Calculated properties

At the r²SCAN level, CuZr2N (Cmcm, No. 63) shows a real part of the dielectric constant at a wavelength of 633 nm of -3.5 and an imaginary part of the dielectric constant at a wavelength of 633 nm of 17.
At the r²SCAN level, CoRh2Pt (P4/mmm) shows a real part of the dielectric constant at a wavelength of 633 nm of -24 and an imaginary part of the dielectric constant at a wavelength of 633 nm of 31.
According to r²SCAN, AuMgSb (F-43m, No. 216) has a real part of the dielectric constant at a wavelength of 633 nm of 13 and an imaginary part of the dielectric constant at a wavelength of 633 nm of 12.
At the r²SCAN level, BePt4Pa2Si3 (P-4m2, No. 115) shows a real part of the dielectric constant at a wavelength of 633 nm of -0.11 and an imaginary part of the dielectric constant at a wavelength of 633 nm of 26.
At the r²SCAN level, Sn6Mg6Ba (Immm, No. 71) shows a real part of the dielectric constant at a wavelength of 633 nm of -2.3 and an imaginary part of the dielectric constant at a wavelength of 633 nm of 32.
According to r²SCAN, Sn3Ga2La3 (Cmcm, No. 63) has a real part of the dielectric constant at a wavelength of 633 nm of 4.2 and an imaginary part of the dielectric constant at a wavelength of 633 nm of 23.
At the r2SCAN+rVV10 level, AgIn4SnSe8 (R3m) shows a real part of the dielectric constant at a wavelength of 633 nm of 8.9 and an imaginary part of the dielectric constant at a wavelength of 633 nm of 2.0.
At the r²SCAN level, AlOs2V2 (I4/mmm, No. 139) shows a real part of the dielectric constant at a wavelength of 633 nm of 27 and an imaginary part of the dielectric constant at a wavelength of 633 nm of 27.